[DFT-PBEsol] NiVO4 (space group Imma), Ti substituting for V, 1 in 6 (remark: doubtful: the cell isn't fully relaxed): density of states N(E) averaged over approximately E_F ± 0.4 eV = 0.472 states/eV per atom, spin polarization P close to the Fermi level = 4.17 %, total magnetic moment per cell = 0.477 μB, max. atomic spin moment m_s = 0.105 μB
[DFT-PBEsol] CsSrBr3 (space group R3c): computed bandgap energy = 4.42 eV
[HSE06+D3(BJ)] In2S3 (space group Pbam), sheet, 1 layer: electron affinity χ = 4.10 eV
[HSEsol] orthorhombic MoWSeTe3 (space group No. 31): CBM effective mass = 0.53 mₑ
[SOGGA] CaPt2 (space group P63/mmc), (10-10) surface, 13.9 Å film: work function = 3.27 eV
[DFT-PBEsol] PdAl, (110) film, about 10 Å thick, with Ga for the outermost Al: average distance from each atom to its closest neighbor = 2.526 Å, separation of the outermost nuclei along the surface normal = 9.734 Å, distance from a substituted site to the nearest host atom in the film = 2.568 Å
[hybrid DFT (HSE06)] Ti3TaNb, (110) film, about 10 Å thick (on the ordered crystal's own axes), with Sc for the outermost Nb: density of states N(E) averaged over approximately E_F ± 0.2 eV = 1.034 states/eV per atom
[DFT (r2SCAN)] monoclinic Mo4Zr4CN7 (space group No. 6): cell parameter a = 5.234 Å, unit-cell edge length b = 3.027 Å, lattice parameter c = 11.43 Å
[PET-OMat-S (machine-learned potential)] Y4AsTe3 (space group I4/mmm): enthalpy of formation = -1.39 eV/atom
[revPBE0] monoclinic Cu2Ag2TiTe4 (copper silver titanium telluride) (space group No. 5): absorption edge at α = 10 μm⁻¹ = 2.724 eV, reflectance R at λ = 589 nm = 29.44 %, n(589 nm) = 3.373, extinction coefficient κ (λ = 589 nm) = 0.000, n(193 nm) = 2.421, extinction coefficient κ (λ = 193 nm) = 1.614
[optB88-vdW] cubic diamond (C), (111) surface plane, 6.2 Å film, hydrogen-capped: computed minimum direct band gap = 2.799 eV; vs experiment: bulk C (diamond, Fd-3m): smallest direct gap = 7.02 eV (single crystal, 295 K, type IIb, optical)
[HISS] rhombohedral CsPbAs (cesium lead arsenide) (space group No. 160), (010) surface plane, 10.9 Å film: electron affinity χ = 2.32 eV
[DFT-PBEsol] monoclinic intermetallic BaCaMg (space group No. 12), Pb_Mg defect, 1 in 12 (remark: doubtful: the average over energy may be far from the value at the Fermi level itself, and can even change the other way): density of states N(E) averaged over approximately E_F ± 0.4 eV = 1.196 states/eV per atom
[r2SCAN+SOC] monoclinic Cu5Sb (copper antimonide) (space group No. 12), (010) surface plane, 7.5 Å film (remark: doubtful): density of states N(E) averaged over approximately E_F ± 0.2 eV = 0.200 states/eV per atom
[DFT (r2SCAN)] rhombohedral Pt6Sr2BSb (space group No. 166), Al_B defect, 1 in 4: substitution energy E_sub = 0.64 eV
[DFT (r2SCAN)] Pb2PdCl6 (space group P21/c), (001) surface, 8.1 Å film: γ_surf = 0.17 J m⁻²